Relaxed structures from a DFT study of Ge on As's site at the B core of the 30° Shockley partial in BAs (F-43m)

They can include metastable forms and reference structures, such as a clean host or a free molecule. Learned potentials proposed many of the starting structures, and made any amorphous part.

The defect in the perfect supercell (As287B288Ge, charge -1), relaxed in r2SCAN:
576
Lattice="17.5808 -16.5754 0 17.5808 16.5754 0 0 0 13.5337" pbc="T T T"
As 17.58 -14.504 0
B 19.533 -13.813 0
As 13.673 -11.742 0
As 19.534 -11.741 0
B 15.626 -11.05 0
B 21.487 -11.05 0
As 9.767 -8.979 0
As 15.627 -8.978 0
As 21.489 -8.977 0
B 11.72 -8.288 0
B 17.58 -8.287 0
B 23.441 -8.286 -0.001
As 11.72 -6.216 0
As 17.581 -6.216 0
As 23.447 -6.213 -0.001
B 7.813 -5.525 0
B 13.674 -5.525 0
B 19.535 -5.525 0
As 7.813 -3.453 0
As 13.674 -3.453 0
As 19.536 -3.453 0
As 25.404 -3.447 0.005
B 3.906 -2.763 0
B 9.767 -2.762 0
B 15.627 -2.763 0
B 21.489 -2.764 -0.001
B 27.348 -2.762 0
As 3.906 -0.691 0
As 9.767 -0.69 0
As 15.628 -0.691 0
As 21.49 -0.692 0
As 27.345 -0.702 0.005
As 33.206 -0.693 -0.001
B -0.003 -0.001 0
B 5.859 0 0
B 11.72 0.001 0
B 17.581 0 0
B 23.444 -0.002 -0.001
As 5.86 2.072 0
As 11.721 2.073 0
As 17.581 2.072 0
As 23.443 2.07 0
As 29.3 2.066 -0.001
B 7.813 2.764 0
B 13.674 2.763 0
B 19.535 2.762 0
B 25.396 2.762 -0.001
B 31.253 2.762 -0.001
As 7.814 4.835 0
As 13.674 4.835 0
As 19.535 4.834 0
As 25.395 4.833 0
B 9.767 5.527 0
B 15.628 5.526 0
B 21.488 5.525 0
B 27.348 5.525 0
As 15.626 7.598 0
As 21.487 7.597 0
B 11.724 8.288 0.006
B 17.58 8.288 0
B 23.441 8.288 0
As 17.579 10.36 0
As 23.44 10.36 0
B 13.669 11.054 -0.001
B 19.533 11.05 0
As 19.533 13.122 0
B 15.628 13.809 0.006
B 16.602 -13.813 1.691
As 16.603 -11.742 1.691
As 22.465 -11.74 1.691
B 12.697 -11.05 1.691
B 18.556 -11.05 1.692
As 12.697 -8.979 1.692
As 18.558 -8.978 1.692
As 24.419 -8.976 1.691
B 8.79 -8.287 1.691
B 14.65 -8.287 1.692
B 20.511 -8.287 1.691
As 8.79 -6.216 1.691
As 14.651 -6.216 1.692
As 20.512 -6.215 1.691
As 26.374 -6.212 1.688
B 10.743 -5.525 1.692
B 16.604 -5.525 1.691
B 22.465 -5.525 1.691
B 28.327 -5.522 1.687
As 4.883 -3.453 1.692
As 10.744 -3.453 1.691
As 16.604 -3.453 1.691
As 22.463 -3.453 1.694
As 28.316 -3.447 1.685
B 6.837 -2.762 1.692
B 12.697 -2.762 1.691
B 18.558 -2.763 1.691
B 24.413 -2.767 1.689
B 30.275 -2.767 1.687
As 0.976 -0.691 1.692
As 6.837 -0.69 1.692
As 12.697 -0.69 1.691
As 18.559 -0.691 1.691
As 24.42 -0.693 1.691
As 30.275 -0.694 1.688
B 2.929 0 1.692
B 8.79 0.001 1.692
B 14.651 0 1.692
B 20.512 -0.001 1.691
B 26.373 0.006 1.69
B 32.229 -0.002 1.691
As 2.929 2.072 1.692
As 8.79 2.073 1.692
As 14.651 2.072 1.692
As 20.512 2.071 1.691
As 26.37 2.073 1.694
As 32.23 2.07 1.691
B 4.883 2.763 1.692
B 10.744 2.763 1.692
B 16.605 2.763 1.692
B 22.466 2.762 1.691
B 28.325 2.762 1.691
As 10.744 4.835 1.691
As 16.604 4.835 1.691
As 22.465 4.834 1.691
As 28.324 4.833 1.691
B 6.837 5.527 1.691
B 12.699 5.524 1.694
B 18.558 5.525 1.692
B 24.418 5.525 1.691
As 12.698 7.594 1.692
As 18.557 7.597 1.691
As 24.418 7.597 1.691
B 8.791 8.29 1.691
B 14.65 8.289 1.692
B 20.511 8.288 1.692
As 14.647 10.362 1.688
As 20.51 10.36 1.691
B 16.603 11.05 1.692
B 22.464 11.051 1.692
As 16.607 13.123 1.692
B 18.559 13.812 1.694
As 17.58 -14.504 3.383
B 19.533 -13.813 3.383
As 13.673 -11.742 3.383
As 19.534 -11.741 3.383
B 15.626 -11.051 3.383
B 21.487 -11.05 3.383
As 9.767 -8.979 3.383
As 15.627 -8.979 3.383
As 21.488 -8.978 3.383
B 11.72 -8.287 3.383
B 17.58 -8.288 3.383
B 23.442 -8.287 3.383
As 11.72 -6.216 3.383
As 17.581 -6.216 3.383
As 23.443 -6.214 3.383
B 7.813 -5.525 3.383
B 13.673 -5.525 3.383
B 19.534 -5.525 3.383
B 25.397 -5.525 3.382
As 7.814 -3.453 3.383
As 13.674 -3.453 3.383
As 19.533 -3.453 3.384
As 25.396 -3.452 3.382
As 31.252 -3.453 3.38
B 3.908 -2.763 3.384
B 9.767 -2.762 3.383
B 15.627 -2.763 3.383
B 21.485 -2.764 3.384
B 27.354 -2.767 3.384
As 3.906 -0.69 3.383
As 9.767 -0.69 3.383
As 15.628 -0.691 3.383
As 21.489 -0.691 3.384
As 27.347 -0.693 3.382
As 33.206 -0.692 3.382
B -0.002 -0.001 3.383
B 5.86 0.001 3.383
B 11.721 0 3.383
B 17.581 0 3.383
B 23.443 -0.001 3.383
B 29.301 -0.002 3.382
As 5.86 2.073 3.383
As 11.721 2.072 3.383
As 17.581 2.072 3.383
As 23.442 2.071 3.384
As 29.3 2.069 3.383
B 7.814 2.764 3.383
B 13.675 2.762 3.384
B 19.535 2.762 3.383
B 25.395 2.765 3.384
B 31.254 2.761 3.383
As 7.814 4.836 3.383
As 13.675 4.833 3.384
As 19.535 4.834 3.383
As 25.394 4.836 3.384
B 9.768 5.527 3.383
B 15.628 5.525 3.384
B 21.488 5.525 3.383
B 27.348 5.525 3.383
As 9.768 7.599 3.382
As 15.627 7.598 3.383
As 21.488 7.597 3.383
B 11.722 8.289 3.383
B 17.581 8.288 3.384
B 23.441 8.289 3.383
As 11.719 10.362 3.38
As 17.58 10.36 3.383
As 23.441 10.36 3.383
B 19.534 11.05 3.384
B 13.673 11.05 3.382
As 19.535 13.122 3.384
B 15.626 13.811 3.383
B 16.603 -13.814 5.075
As 16.603 -11.742 5.075
As 22.465 -11.74 5.075
B 12.697 -11.051 5.075
B 18.557 -11.05 5.075
As 12.697 -8.979 5.075
As 18.558 -8.978 5.075
As 24.419 -8.977 5.075
B 8.79 -8.287 5.075
B 14.65 -8.288 5.075
B 20.511 -8.287 5.075
As 8.79 -6.215 5.075
As 14.65 -6.216 5.075
As 20.512 -6.215 5.075
As 26.372 -6.214 5.075
B 10.743 -5.525 5.075
B 16.604 -5.525 5.075
B 22.465 -5.525 5.075
B 28.327 -5.525 5.075
As 4.885 -3.453 5.075
As 10.744 -3.453 5.075
As 16.603 -3.453 5.075
As 22.465 -3.453 5.075
As 28.323 -3.452 5.075
B 6.838 -2.762 5.075
B 12.697 -2.762 5.075
B 18.555 -2.763 5.075
B 24.42 -2.765 5.075
B 30.279 -2.765 5.075
As 0.976 -0.691 5.075
As 6.837 -0.69 5.075
As 12.697 -0.69 5.075
As 18.558 -0.691 5.075
As 24.419 -0.692 5.075
As 30.276 -0.693 5.075
B 2.929 0 5.075
B 8.79 0.001 5.075
B 14.651 -0.001 5.075
B 20.511 -0.001 5.075
B 26.374 -0.001 5.075
B 32.23 -0.002 5.075
As 2.929 2.072 5.075
As 8.791 2.073 5.075
As 14.652 2.071 5.075
As 20.512 2.072 5.075
As 26.371 2.071 5.075
As 32.23 2.07 5.075
B 4.883 2.763 5.075
B 10.744 2.764 5.075
B 16.605 2.762 5.075
B 22.465 2.762 5.075
B 28.325 2.762 5.075
As 10.744 4.836 5.075
As 16.605 4.835 5.075
As 22.465 4.835 5.075
As 28.324 4.833 5.075
B 6.837 5.526 5.075
B 12.698 5.526 5.075
B 18.558 5.525 5.075
B 24.417 5.528 5.075
As 12.697 7.598 5.075
As 18.558 7.597 5.075
As 24.417 7.598 5.075
B 8.792 8.289 5.075
B 14.651 8.289 5.075
B 20.511 8.288 5.075
As 14.649 10.361 5.075
As 20.511 10.36 5.075
B 16.603 11.05 5.075
B 22.464 11.05 5.075
As 16.602 13.122 5.075
B 18.557 13.812 5.075
As 17.58 -14.504 6.767
B 19.533 -13.813 6.767
As 13.673 -11.742 6.767
As 19.534 -11.741 6.767
B 15.626 -11.051 6.767
B 21.487 -11.05 6.767
As 9.767 -8.979 6.767
As 15.627 -8.979 6.767
As 21.488 -8.978 6.767
B 11.72 -8.287 6.767
B 17.58 -8.288 6.767
B 23.442 -8.287 6.767
As 11.72 -6.216 6.767
As 17.581 -6.216 6.767
As 23.443 -6.214 6.767
B 7.813 -5.525 6.767
B 13.673 -5.525 6.767
B 19.534 -5.525 6.767
B 25.397 -5.525 6.768
As 7.814 -3.453 6.767
As 13.674 -3.453 6.767
As 19.533 -3.453 6.766
As 25.396 -3.452 6.768
As 31.252 -3.452 6.771
B 3.907 -2.762 6.766
B 9.767 -2.762 6.767
B 15.627 -2.763 6.767
B 21.485 -2.764 6.766
B 27.354 -2.767 6.766
As 3.906 -0.69 6.767
As 9.767 -0.69 6.767
As 15.628 -0.691 6.767
As 21.489 -0.691 6.766
As 27.347 -0.693 6.768
As 33.206 -0.692 6.768
B -0.002 -0.001 6.767
B 5.86 0.001 6.767
B 11.721 0 6.767
B 17.581 0 6.767
B 23.443 -0.001 6.768
B 29.301 -0.002 6.768
As 5.86 2.073 6.767
As 11.721 2.072 6.767
As 17.581 2.072 6.767
As 23.442 2.071 6.766
As 29.3 2.069 6.767
B 7.814 2.764 6.767
B 13.675 2.762 6.766
B 19.535 2.762 6.767
B 25.395 2.765 6.766
B 31.254 2.761 6.767
As 7.814 4.836 6.767
As 13.675 4.833 6.766
As 19.535 4.834 6.767
As 25.394 4.836 6.766
B 9.768 5.527 6.767
B 15.628 5.525 6.766
B 21.488 5.525 6.767
B 27.348 5.525 6.767
As 9.768 7.599 6.768
As 15.627 7.598 6.767
As 21.488 7.597 6.767
B 11.722 8.289 6.767
B 17.581 8.288 6.766
B 23.441 8.289 6.767
As 11.719 10.362 6.771
As 17.58 10.36 6.767
As 23.441 10.36 6.767
B 13.674 11.05 6.768
B 19.534 11.05 6.766
As 19.535 13.122 6.766
B 15.626 13.811 6.767
B 16.602 -13.813 8.459
As 16.603 -11.742 8.459
As 22.465 -11.74 8.459
B 12.697 -11.05 8.459
B 18.556 -11.05 8.459
As 12.697 -8.979 8.459
As 18.558 -8.978 8.459
As 24.419 -8.976 8.459
B 8.79 -8.287 8.459
B 14.65 -8.287 8.459
B 20.511 -8.287 8.459
As 8.79 -6.216 8.459
As 14.651 -6.216 8.459
As 20.512 -6.215 8.459
As 26.374 -6.212 8.462
B 10.743 -5.525 8.459
B 16.604 -5.525 8.459
B 22.465 -5.525 8.46
B 28.327 -5.522 8.464
As 4.883 -3.453 8.459
As 10.744 -3.453 8.459
As 16.604 -3.453 8.459
As 22.463 -3.453 8.456
As 28.316 -3.447 8.466
B 6.837 -2.762 8.459
B 12.697 -2.762 8.459
B 18.558 -2.763 8.459
B 24.413 -2.767 8.461
B 30.275 -2.767 8.463
As 0.976 -0.691 8.459
As 6.837 -0.69 8.459
As 12.697 -0.69 8.459
As 18.558 -0.691 8.459
As 24.42 -0.693 8.459
As 30.275 -0.694 8.462
B 2.929 0 8.458
B 8.79 0.001 8.459
B 14.651 0 8.459
B 20.512 -0.001 8.459
B 26.373 0.006 8.461
B 32.229 -0.002 8.459
As 2.929 2.072 8.459
As 8.79 2.073 8.459
As 14.651 2.072 8.459
As 20.512 2.071 8.459
As 26.37 2.073 8.456
As 32.23 2.07 8.459
B 4.883 2.763 8.459
B 10.744 2.763 8.458
B 16.605 2.763 8.459
B 22.466 2.762 8.459
B 28.325 2.762 8.46
As 10.744 4.835 8.459
As 16.604 4.835 8.459
As 22.465 4.834 8.459
As 28.324 4.833 8.459
B 6.837 5.527 8.459
B 12.699 5.524 8.456
B 18.558 5.525 8.459
B 24.418 5.525 8.459
As 12.698 7.594 8.458
As 18.557 7.597 8.459
As 24.417 7.597 8.459
B 8.791 8.29 8.459
B 14.65 8.289 8.458
B 20.511 8.288 8.459
As 14.647 10.362 8.462
As 20.51 10.36 8.459
B 16.603 11.05 8.458
B 22.464 11.051 8.459
As 16.607 13.123 8.458
B 18.559 13.812 8.456
As 25.404 -3.447 10.145
B 27.348 -2.763 10.15
As 27.345 -0.702 10.145
B -0.002 -0.001 10.15
B 9.767 5.527 10.15
B 11.725 8.288 10.144
B 15.628 13.809 10.144
As 17.58 -14.504 10.15
B 19.533 -13.813 10.15
As 13.673 -11.742 10.15
As 19.534 -11.741 10.15
B 15.626 -11.05 10.15
B 21.487 -11.05 10.15
As 9.767 -8.979 10.15
As 15.627 -8.978 10.15
As 21.489 -8.977 10.15
B 11.72 -8.288 10.15
B 17.58 -8.287 10.15
B 23.441 -8.286 10.151
As 11.72 -6.216 10.15
As 17.581 -6.216 10.15
As 23.447 -6.213 10.151
B 7.813 -5.525 10.15
B 13.674 -5.525 10.15
B 19.535 -5.525 10.15
B 25.398 -5.521 10.154
As 7.813 -3.453 10.15
As 13.674 -3.453 10.15
As 19.536 -3.453 10.15
As 31.254 -3.447 10.161
B 3.906 -2.763 10.15
B 9.767 -2.762 10.15
B 15.627 -2.763 10.15
B 21.489 -2.764 10.151
As 3.906 -0.691 10.15
As 9.767 -0.69 10.15
As 15.628 -0.691 10.15
As 21.49 -0.692 10.15
As 33.206 -0.693 10.152
B 5.859 0 10.15
B 11.72 0.001 10.15
B 17.581 0 10.15
B 23.444 -0.002 10.151
B 29.299 -0.005 10.154
As 5.86 2.072 10.15
As 11.721 2.073 10.15
As 17.581 2.072 10.15
As 23.443 2.07 10.15
As 29.301 2.066 10.151
B 7.813 2.764 10.15
B 13.674 2.763 10.15
B 19.535 2.762 10.15
B 25.396 2.762 10.151
B 31.253 2.762 10.151
As 7.814 4.835 10.15
As 13.674 4.835 10.15
As 19.535 4.834 10.15
As 25.395 4.833 10.15
B 15.628 5.526 10.15
B 21.488 5.525 10.15
B 27.348 5.525 10.15
As 9.768 7.599 10.152
As 15.626 7.598 10.151
As 21.487 7.597 10.15
B 17.58 8.288 10.15
B 23.441 8.288 10.15
As 11.714 10.358 10.161
As 17.579 10.36 10.151
As 23.44 10.36 10.15
B 13.669 11.054 10.151
B 19.533 11.05 10.15
As 19.533 13.122 10.15
B 16.604 -13.81 11.842
As 16.605 -11.74 11.842
As 22.463 -11.742 11.842
B 12.696 -11.051 11.842
B 18.557 -11.049 11.842
As 12.697 -8.979 11.842
As 18.558 -8.977 11.842
As 24.417 -8.981 11.842
B 8.79 -8.287 11.842
B 14.65 -8.288 11.842
B 20.511 -8.287 11.842
B 26.365 -8.287 11.842
As 8.79 -6.216 11.842
As 14.651 -6.216 11.842
As 20.513 -6.215 11.842
As 26.384 -6.217 11.842
B 10.743 -5.525 11.842
B 16.604 -5.525 11.842
B 22.466 -5.524 11.842
B 28.325 -5.527 11.842
As 4.883 -3.453 11.842
As 10.744 -3.453 11.842
As 16.605 -3.453 11.842
As 22.47 -3.452 11.842
Ge 28.325 -3.453 11.842
B 6.836 -2.762 11.842
B 12.697 -2.762 11.842
B 18.558 -2.763 11.842
B 24.424 -2.766 11.842
B 30.28 -2.763 11.842
As 0.974 -0.692 11.842
As 6.836 -0.69 11.842
As 12.697 -0.69 11.842
As 18.559 -0.691 11.842
As 24.423 -0.694 11.842
As 30.284 -0.702 11.842
B 2.928 -0.001 11.842
B 8.79 0.001 11.842
B 14.651 0 11.842
B 20.512 -0.001 11.842
B 26.377 -0.005 11.842
B 32.228 0.006 11.842
As 2.929 2.071 11.842
As 8.79 2.073 11.842
As 14.651 2.072 11.842
As 20.512 2.071 11.842
As 26.372 2.066 11.842
As 32.233 2.073 11.842
B 4.881 2.762 11.842
B 10.744 2.764 11.842
B 16.605 2.763 11.842
B 22.466 2.762 11.842
B 28.325 2.76 11.842
As 10.744 4.837 11.842
As 16.604 4.835 11.842
As 22.465 4.834 11.842
As 28.324 4.832 11.842
B 6.834 5.524 11.842
B 12.698 5.527 11.842
B 18.558 5.525 11.842
B 24.418 5.525 11.842
As 12.696 7.599 11.842
As 18.557 7.598 11.842
As 24.418 7.597 11.842
B 14.65 8.29 11.842
B 20.511 8.288 11.842
As 14.646 10.363 11.842
As 20.51 10.36 11.842
B 16.602 11.05 11.842
B 22.464 11.051 11.842
As 16.601 13.123 11.842
B 18.555 13.812 11.842
B 25.399 -5.521 13.529
As 31.254 -3.447 13.523
B 29.299 -0.005 13.53
As 9.768 7.599 13.532
As 11.714 10.358 13.523
